Simulation summary

At the rev-vdW-DF2 level, an ordered monolayer of the sulfonic acid C10H5F17O3S (R-SO3H → RSO3* + H*, R = 1H,1H,2H,2H-perfluorodecyl, H* on a surface anion) on pristine m-WO3(001) (packing density 1.84 molecules/nm², 1 per supercell) (remark: this kind of calculation missed its lab check; protons moved, so the layer isn't quite the equation's product) shows a z_max(molecules) − z_max(uncoated surface), excluding H atoms of 7.7 Å.

At the rev-vdW-DF2 level, an ordered monolayer of the thiol C12H23F3S (R-SH → RS* + H*, R = 12,12,12-trifluorododecyl, H* on a surface anion) on TiO2(101) (anatase, clean surface) (packing density 2.58 molecules/nm², 1 per supercell) (remark: this kind of calculation missed its lab check; protons moved, so the layer isn't quite the equation's product) shows a z_max(molecules) − z_max(uncoated surface), excluding H atoms of 9.6 Å.

According to rev-vdW-DF2, an ordered monolayer of the thiol C6HF5S (R-SH → RS* + H*, R = pentafluorophenyl, H* on a surface anion) on pristine m-HfO2(-111) (packing density 2.29 molecules/nm², 1 per supercell) (remark: this kind of calculation missed its lab check) has a z_max(molecules) − z_max(uncoated surface), excluding H atoms of 4.6 Å.

According to rev-vdW-DF2, an ordered monolayer of the phosphonic acid C10H6F17O3P (R-PO(OH)2 → RPO3* + H2, R = 1H,1H,2H,2H-perfluorodecyl) on (111) face of bare copper (packing density 3.04 molecules/nm², 1 per supercell) (remark: this kind of calculation missed its lab check) has a z_max(molecules) − z_max(uncoated surface), excluding H atoms of 13.8 Å.

At the rev-vdW-DF2 level, an ordered monolayer of the phosphonic acid C8H19O3P (R-PO(OH)2 → RPO3* + H2, R = octyl) on bare Co(0001) (3.17 molecules per nm², 1 per cell) (remark: this kind of calculation missed its lab check) shows a z_max(molecules) − z_max(uncoated surface), excluding H atoms of 9.3 Å.

At the rev-vdW-DF2 level, an ordered monolayer of the carboxylic acid C19H38O2 (R-COOH → RCOO* + H*, R = octadecyl, H* on a surface anion) on pristine (0001) face of the α polymorph of Al2O3 (packing density 3.41 molecules/nm², 2 per supercell) (remark: this kind of calculation missed its lab check) shows a z_max(molecules) − z_max(uncoated surface), excluding H atoms of 16.7 Å.

At the rev-vdW-DF2 level, an ordered monolayer of the alkene C6H12 (Si-H* + R-CH=CH2 → Si-CH2CH2R*, R = butyl) on H-terminated Si(100)-(2×1) (one H per dimer atom) (packing density 3.38 molecules/nm², 2 per supercell) (remark: this kind of calculation missed its lab check) shows a z_max(molecules) − z_max(uncoated surface), excluding H atoms of 5.2 Å.

According to rev-vdW-DF2, an ordered monolayer of the thiol C18H38S (R-SH → RS* + H*, R = octadecyl, H* on a surface anion) on pristine m-ZrO2(-111) (packing density 2.25 molecules/nm², 1 per supercell) (remark: this kind of calculation missed its lab check) has a z_max(molecules) − z_max(uncoated surface), excluding H atoms of 10.5 Å.

According to rev-vdW-DF2, an ordered monolayer of the phosphonic acid C12H11O3P (R-PO(OH)2 → RPO3H* + ½ H2, R = biphenyl-4-yl) on (110) face of bare molybdenum (packing density 4.77 molecules/nm², 2 per supercell) (remark: this kind of calculation missed its lab check) has a z_max(molecules) − z_max(uncoated surface), excluding H atoms of 11.6 Å.

At the rev-vdW-DF2 level, an ordered monolayer of the thiol C6H6S (R-SH → RS* + ½ H2, R = phenyl) on (111) face of bare silver (packing density 3.47 molecules/nm², 1 per supercell) (remark: this kind of calculation missed its lab check; without the metal adatoms that real thiolates bind) shows a z_max(molecules) − z_max(uncoated surface), excluding H atoms of 5.1 Å.

According to rev-vdW-DF2, an ordered monolayer of the carboxylic acid C3H6O2 (R-COOH → RCOO* + ½ H2, R = ethyl) on (110) face of bare tungsten (packing density 3.54 molecules/nm², 1 per supercell) (remark: this kind of calculation missed its lab check; a carboxylate has bent over, and binds through its carbon too) has a z_max(molecules) − z_max(uncoated surface), excluding H atoms of 3.4 Å.

According to rev-vdW-DF2, an ordered monolayer of the silanetriol C11H27NO3Si (O-H* + R-Si(OH)3 → O-Si(OH)2R* + H2O, R = 11-aminoundecyl) on hydroxylated α-cristobalite SiO2(101) with 4.9 OH/nm² as single silanols (packing density 4.9 molecules/nm², 2 per supercell) (remark: this kind of calculation missed its lab check; the silanes aren't cross-linked) has a z_max(molecules) − z_max(uncoated surface), excluding H atoms of 14.9 Å.

According to rev-vdW-DF2, an ordered monolayer of the alcohol C18H38O (R-OH → RO* + ½ H2, R = octadecyl) on (0001) face of bare ruthenium (packing density 4.54 molecules/nm², 2 per supercell) (remark: this kind of calculation missed its lab check) has a z_max(molecules) − z_max(uncoated surface), excluding H atoms of 19.5 Å.

According to rev-vdW-DF2, an ordered monolayer of the thiol C10H5F17S (R-SH → RS* + H*, R = 1H,1H,2H,2H-perfluorodecyl, H* on a surface anion) on bare Cu2O(111) (2.15 molecules per nm², 2 per cell) (remark: this kind of calculation missed its lab check; a non-stoichiometric surface may be more stable; includes a rearrangement of the surface) has a z_max(molecules) − z_max(uncoated surface), excluding H atoms of 9.1 Å.